First-principles data

compound, symmetry, functional, result
Ti₃CO₈, P1, HSE06, calculated band gap 4.98 eV
MgY₂F₈, C2/m, r²SCAN, V/N 12.9 A^3/atom